potassium aurate (Pmmm, #47) was studied in r²SCAN, where its electron effective mass equals 0.85 m_0.
Within r²SCAN+rVV10, CsAlN4H8 (P4/n, #85) is found to have a splitting of the top two valence bands of 0.00 eV.
Within r²SCAN, Al2Ca4N (I4_1/amd, #141) is found to have an imaginary part of the dielectric constant due to interband transitions at 3 eV of 11 and an imaginary part of the dielectric constant due to interband transitions at 5 eV of 4.2.
Fe3V2 (I4/mmm, #139) was studied in r²SCAN, where its d ln M/d ln V equals 1.49 and its inverse volume compressibility equals 146 GPa.
Within r²SCAN+U, CrNa2F4 (P2_1/c, #14) is found to have a magnetisation μ_0M of 0.53 T.
Within r²SCAN, PuBa2CsO5 (Immm, #71) is found to have an n-type DOS effective mass of 14 m_0, an electron effective density of states (Nc) at 300 K of 1.3e+21 cm⁻³, a spacing of the two lowest conduction bands in the spin channel of the CBM of 0.07 eV, an energy separation to the opposite-spin conduction band minimum of 0.52 eV, a hole effective mass of 3.1 m_0 and a m*_DOS,h of 2.5 m_0.
Within r²SCAN, YCu9Ag2 (R-3m) is found to have a V_zz at the Y nucleus of 5.25 ×10²¹ V/m², an EFG asymmetry (Y) of 0.00, a V_zz at the Ag nucleus of 0.75 ×10²¹ V/m² and an EFG asymmetry (Ag) of 0.00.
Within r²SCAN + SOC, Cs2KRhI6 (Fm-3m) is found to have a spin-splitting energy ΔE (VB) of 0.00 meV, a linear-in-k valence-band spin-splitting parameter of 0.00 eV Å, a SOC-induced conduction-band spin splitting of 0.00 meV and a conduction-band spin-splitting coefficient α of 0.00 eV Å.
PuTlGeS4 (P-1, #2) was studied in r²SCAN+rVV10, where its per-atom electron population of the occupied Ge(4s) states equals 1.1, its normalized first moment of the occupied Ge 4s projected density of states about the VBM equals -10.64 eV, its per-atom electron population of the occupied Ge(4p) states equals 2.2, its per-atom electron population of the occupied S(3p) states equals 4.5 and its normalized first moment of the occupied S 3p projected density of states about the VBM equals -2.89 eV.
InCu2Y (P6_3/mmc, #194) was studied in r²SCAN, where its modulus of rigidity equals 41.9 GPa, its Young modulus equals 109 GPa, its negative ratio of transverse to axial strain equals 0.30, its D_calc equals 7.40 g/cm^3, its inverse volume compressibility equals 91.4 GPa and its universal anisotropy factor A_U equals 0.09.
Within r²SCAN, Y4Mg3Pt2 (P2/m) is found to have an imaginary part of the dielectric constant due to interband transitions at 0.5 eV of 89, an imaginary part of the dielectric constant due to interband transitions at 0.75 eV of 57, an imaginary part of the dielectric constant due to interband transitions at 1 eV of 31, an imaginary part of the dielectric constant due to interband transitions at 1.25 eV of 19, an imaginary part of the dielectric constant due to interband transitions at 1.5 eV of 15 and an imaginary part of the dielectric constant due to interband transitions at 2 eV of 14.
MnGeOTe (P21/m) was studied in r²SCAN, where its electron effective mass at 4° from the normal to the bc plane equals 0.32 m_0, its electron effective mass along [010] equals 0.96 m_0 and its m_e* at 4° from c equals 1.7 m_0.
Within r²SCAN, Ca2ZnSi2O7 (P-421m) is found to have a dE_g/dP of 32.4 meV/GPa, a theoretical bandgap volume deformation potential α_V of -3.24 eV, a theoretical rate of change of the minimum vertical gap with the natural logarithm of volume of -1.61 eV and an inverse volume compressibility of 99.8 GPa.
Sn3Pt12W (P4/mmm, #123) was studied in r²SCAN, where its W-5d N(E_F) per eV per W atom equals 1.61, its Pt-5d N(E_F) per eV per Pt atom equals 0.29, its Sn-5s N(E_F) per eV per Sn atom equals 0.017 and its Sn-5p N(E_F) per eV per Sn atom equals 0.29.
In6Se7 (P2_1/m, #11) was studied in r²SCAN+rVV10, where its elastic modulus c44 equals 26.9 GPa, its elastic modulus c55 equals 16.0 GPa, its elastic modulus c66 equals 25.3 GPa, its elastic modulus c15 equals 1.2 GPa, its elastic modulus c25 equals 1.6 GPa and its elastic modulus c35 equals 0.2 GPa.
Within r²SCAN, SnCsBO3 (P2_13, #198) is found to have an E_hull of 0.0 meV atom⁻¹, a cohesive energy of 5.20 eV per atom, a D_calc of 4.06 g/cm^3 and a heat of formation with spin-orbit effects included of -2.088 eV per atom.
Within r²SCAN, CaCu5-type Ir5Th is found to have a bare intraband plasma frequency ħω_p of 4.95 eV, a smallest principal Drude plasma energy ħω_p of 4.43 eV, a position of the lowest plasmon resonance of 10.70 eV, a localised surface plasmon Q factor (−ε_1/ε_2) for 633 nm light of 0.67, an α_s (opaque sample) of 31 % and a luminous transmittance of a 10 nm thick film of 21 %.
Within r²SCAN, GaRu2La2 (Cmce, #64) is found to have a D_calc of 8.31 g/cm^3.
PrGeSi (Imma, #74) was studied in r²SCAN, where its product of resistivity and electron mean free path along the least favourable axis equals 19.4 ×10⁻¹⁶ Ω m².
Cu4IrY (F-43m, #216) was studied in r²SCAN, where its DOS at the Fermi level (SOC included) equals 0.65 per eV per atom and its cohesion energy calculated with SO coupling equals 4.56 eV per atom.
AlMnKO4 (P2/m, #10) was studied in r²SCAN+U, where its electron effective mass equals 2.50 m_0.
Within r²SCAN+rVV10, HgTlCl3 (Pnma, #62) is found to have an average Bader volume of Tl of 29.3 Å3, an average Bader volume of Hg of 20.4 Å3 and an average Bader volume of Cl of 28.1 Å3.
Within r²SCAN+rVV10, Ga2SrAs2 (R-3m, #166) is found to have a first-neighbor distance r(Ga–Ga) of 2.42 Å, a distance between the nearest gallium and arsenic atoms of 2.53 Å and a distance between the nearest strontium and arsenic atoms of 3.12 Å.
Within r²SCAN+rVV10, C18H20Li2O12 (P-1, #2) is found to have a dE_g/dP of -23.6 meV/GPa, a theoretical bandgap volume deformation potential α_V of 0.31 eV, a theoretical rate of change of the minimum vertical gap with the natural logarithm of volume of 1.07 eV and an inverse volume compressibility of 13.3 GPa.